- Nb3Ir2NiZnAl2 (space group Amm2): r²SCAN density of states within about 0.2 eV of the Fermi level 0.403 states/eV per atom
- TiZrSe3Te (space group P3m1): DFT-LDA density of states within about 0.2 eV of the Fermi level 0.397 states/eV per atom
- YRu2P2 (space group I4/mmm): PBEsol+SOC density of states within about 0.2 eV of the Fermi level 0.385 states/eV per atom
- ZnCo2Ga (space group Fm-3m): SOGGA density of states within about 0.2 eV of the Fermi level 0.599 states/eV per atom, mean Fermi velocity 3.544 10⁵ m/s
- V5Mo (space group P-3m1), -1.2% (0001) biaxial strain: r2SCAN+D3(BJ)-ATM density of states within about 0.2 eV of the Fermi level 1.379 states/eV per atom, energy relative to the unstrained cell 2.055 meV/atom, mean in-plane stress, positive in tension -1.847 GPa
- Cu2CdPbS2Se2 (space group Fmm2): GGA-PBEsol density of states within about 0.2 eV of the Fermi level 0.269 states/eV per atom
- LaPtAl3 (space group I4mm), lattice fixed to that of SrPtAl3: DFT-LDA density of states within about 0.2 eV of the Fermi level 0.530 states/eV per atom
- Au2AgPd2Sn (space group P-4m2): BEEF-vdW density of states within about 0.2 eV of the Fermi level 0.419 states/eV per atom
- 2H-NbS2 (space group P63/mmc), -2.4% biaxial strain in the (0001) plane: HSE06+D3(BJ) density of states within about 0.2 eV of the Fermi level 0.644 states/eV per atom, energy relative to the unstrained cell 18.05 meV/atom, mean in-plane stress, positive in tension -7.358 GPa
- NiSn (space group P63/mmc): HSE density of states within about 0.2 eV of the Fermi level 0.387 states/eV per atom, mean Fermi velocity 9.613 10⁵ m/s
- ZnRhF6 (space group R-3): AM05 density of states within about 0.2 eV of the Fermi level 0.831 states/eV per atom, spin polarisation near the Fermi level -92.92 %, largest spin moment on one atom 0.651 μB
- Zr2CoNi (space group P21/m), +1% (001) biaxial strain: optB88-vdW density of states within about 0.2 eV of the Fermi level 0.841 states/eV per atom
- AgSn2Sb (space group R-3m): v2-sregTM density of states within about 0.2 eV of the Fermi level 0.418 states/eV per atom, mean Fermi velocity 9.667 10⁵ m/s
- Mo2RhIr (space group Pmmm): r²SCAN (remark: doubtful) density of states within about 0.2 eV of the Fermi level 0.449 states/eV per atom
- HfCdZn (space group P4/nmm), lattice fixed to that of HfAgZn: GGA-PBEsol density of states within about 0.2 eV of the Fermi level 0.566 states/eV per atom, Drude plasma energy (mean over directions) 4.527 eV, Drude plasma energy (in the basal plane) 4.889 eV, Drude plasma energy (along c) 3.699 eV, resistivity times mean free path, ρλ (mean over directions) 12.98 10⁻¹⁶ Ω m², resistivity times mean free path, ρλ (in the basal plane) 11.01 10⁻¹⁶ Ω m²
- MoNiAl2 (space group Fm-3m), +1% (001) biaxial strain: GGA-PBEsol density of states within about 0.2 eV of the Fermi level 0.868 states/eV per atom, mean Fermi velocity 3.834 10⁵ m/s, Drude plasma energy (mean over directions) 5.535 eV, Drude plasma energy (in the basal plane) 5.572 eV, Drude plasma energy (along c) 5.458 eV, resistivity times mean free path, ρλ (mean over directions) 7.014 10⁻¹⁶ Ω m²
- V2GaC (space group R3m): rev-vdW-DF2 density of states within about 0.2 eV of the Fermi level 0.546 states/eV per atom, mean Fermi velocity 3.115 10⁵ m/s
- Hf3C2N (space group P-3m1): DFT-LDA density of states within about 0.2 eV of the Fermi level 0.161 states/eV per atom
- Nb3B4 (space group Immm): DFT-LDA density of states within about 0.2 eV of the Fermi level 0.304 states/eV per atom
- SrMn2Sb2 (space group P-3m1), +1% biaxial strain in the (0001) plane: AM05 (remark: not the ground state) density of states within about 0.2 eV of the Fermi level 1.300 states/eV per atom, spin polarisation near the Fermi level -53.74 %, largest spin moment on one atom 3.271 μB
- HfGeS2 (space group R-3m): SOGGA density of states within about 0.2 eV of the Fermi level 0.409 states/eV per atom, mean Fermi velocity 6.904 10⁵ m/s
- Ta3Mo2 (space group I4/mmm): DFT-LDA density of states within about 0.2 eV of the Fermi level 0.898 states/eV per atom
- Mo2Si (space group I4/mcm), +3.6% shear strain between [100] and [001]: mBEEF density of states within about 0.2 eV of the Fermi level 0.738 states/eV per atom, energy relative to the unstrained cell 8.557 meV/atom, shear stress 5.333 GPa
- NiCuSb2 (space group P-3m1), -2% (11-20) biaxial strain: rev-vdW-DF2 density of states within about 0.2 eV of the Fermi level 0.405 states/eV per atom, mean Fermi velocity 6.959 10⁵ m/s, energy relative to the unstrained cell 7.404 meV/atom, mean in-plane stress, positive in tension -3.154 GPa